We ran r2SCAN+rVV10 on the reaction Ga-O + H2O → Ga-OH + H-O of one molecule with one Ga-O bond in amorphous-phase InGaZnO$_4$ (one representative 1.84 Å bond, the attacked gallium having 4 O neighbours and the leaving O having 2 Ga and 1 Zn neighbours at 115° and 122° from the bond, pre-reaction complex) (remark: a learned potential made the glass; other bonds change too) and found that its atoms-in-molecules (AIM) charge on the Ga undergoing attack is 1.88 e, its Bader charge on the leaving O atom is -1.29 e, its Bader charge on the O atom of the molecule is -1.36 e and its Bader charge on the transferred H atom is 0.65 e.